AlCa<sub>2</sub>O<sub>6</sub>Sb (P2<sub>1</sub>/c)
functional: AFQMC on the volume (with the RPA's size correction and r2SCAN's curve)
V<sub>AFQMC</sub>: 11.03 Å3/atom
bulk modulus K calculated with AFQMC: 181 GPa

BaBe<sub>2</sub>N<sub>2</sub> (I4/mcm)
functional: AFQMC on the volume (with the RPA's size correction and r2SCAN's curve)
V<sub>AFQMC</sub>: 13.43 Å3/atom
bulk modulus K calculated with AFQMC: 93 GPa